DFT results

a-SiO<sub>2</sub> surface at a coverage of 4.1 OH/nm², band of the Hf-Cl stretch of Cl bonded to Hf (one mode per cell) at the reacting site before the step O-H* + (O)2HfCl2* → (O)3HfCl* + HCl (earlier: HfCl4 binds at O-H and loses Cl as HCl, then the grafted group loses Cl as HCl to another O-H), in-plane cell area of 1.5 nm²
functional: r2SCAN+rVV10
remark: such values missed their lab check in r2SCAN+rVV10; one small patch, and a learned potential made the glass; less sure, as it couples to atoms that were held
band position (harmonic approximation): 397 cm^-1
harmonic frequency with H replaced by D: 399 cm^-1

β-trisilicon tetranitride (P6<sub>3</sub>/m), C<sub>Si</sub>-Vac<sub>N</sub> associate, charge +1, Cs symmetry, local vibrational mode: the 2nd highest of 2
functional: HSE06 at r2SCAN's lattice
harmonic wavenumber ν̃: 1240 cm^-1

elemental silicon (Si), Fe<sub>i</sub>-H<sub>i</sub> associate, charge +1, Cs symmetry, local vibrational mode: the 2nd highest of 2, mainly a stretch of Si-H
functional: RPBE at r2SCAN's lattice
harmonic vibrational frequency (64-site supercell, single k-point): 1297 cm^-1

4H-SiC(0001), with one H on each top Si atom, band of the rock of CH3 bonded to Si (the 2nd highest in wavenumber of 3 such; 2 modes per cell) at the reacting site after the step Si-H* + SiMe3(NMe2) → Si-SiMe3* + HNMe2, 1.0 nm² cell
functional: r2SCAN+rVV10
remark: the product may have lower forms
harmonic vibrational frequency (intensity-weighted average): 765 cm^-1

m-hafnium dioxide, C<sub>O</sub>-C<sub>O</sub> associate, charge -1, at a 4-fold site of O and a 3-fold site of O, C1 symmetry, local vibrational mode: the only one, mainly a stretch of C-C
functional: PBEsol at r2SCAN's lattice
remark: its lab check passed, but had no case like this
harmonic wavenumber ν̃: 1097 cm^-1

alpha-aluminium oxide (R-3c), Hf<sub>Al</sub>-H<sub>i</sub> associate, charge -2, C1 symmetry, local vibrational mode: the highest of 3, an asymmetric Al-H-Hf stretch
functional: PBEsol at r2SCAN's lattice
harmonic wavenumber ν̃: 1782 cm^-1

gaseous GaFCl⁺, singlet, cation of: chlorofluorogallium
functional: ωB97X-D3(BJ)
mode 1 harmonic frequency (4 modes sorted low to high): 148 cm^-1
mode 2 harmonic frequency (4 modes sorted low to high): 149 cm^-1
mode 3 harmonic frequency (4 modes sorted low to high): 507 cm^-1
mode 4 harmonic frequency (4 modes sorted low to high): 852 cm^-1

clean Si0.75Ge0.25(001)-2×1, band of the antisymmetric Ge-H stretch of GeH3 bonded to Si (one mode per cell) at the reacting site after the step GeH4(g) → GeH3* + H* (at the two atoms of one dimer (bare Si and bare Si)), 2.4 nm² cell
functional: rev-vdW-DF2
remark: the product may have lower forms
band position (harmonic approximation): 2067 cm^-1

AlN(10-10) fully covered with Al–NH<sub>2</sub> and N–H groups (one adsorbate per top-layer Al or N), band of the scissor of NH2 bonded to Al (4 modes per cell) at the reacting site before the step N-H* + Hf(NMe2)4 → N-Hf(NMe2)3* + HNMe2, in-plane cell area of 0.9 nm²
functional: rev-vdW-DF2
harmonic vibrational frequency (intensity-weighted average): 1520 cm^-1

GaAs(110) fully covered with Ga–OH and As–H groups (one adsorbate per top-layer Ga or As), band of the bend of AsH bonded to three Ga (12 modes per cell), in-plane cell area of 1.4 nm²
functional: PBEsol
harmonic vibrational frequency (intensity-weighted average): 521 cm^-1

gallium(III) nitride (GaN), Al<sub>Ga</sub>-N<sub>i</sub> associate, charge -1, C1 symmetry, local vibrational mode: the 2nd highest of 8
functional: PBEsol at r2SCAN's lattice
harmonic wavenumber ν̃: 786 cm^-1

gaseous Ru(O)H2⁻, doublet, anion of: dihydridooxoruthenium
functional: ωB97X-D3(BJ)
mode 1 harmonic frequency (6 modes sorted low to high): 298 cm^-1
mode 2 harmonic frequency (6 modes sorted low to high): 551 cm^-1
mode 3 harmonic frequency (6 modes sorted low to high): 681 cm^-1
mode 4 harmonic frequency (6 modes sorted low to high): 976 cm^-1
mode 5 harmonic frequency (6 modes sorted low to high): 1836 cm^-1
mode 6 harmonic frequency (6 modes sorted low to high): 1861 cm^-1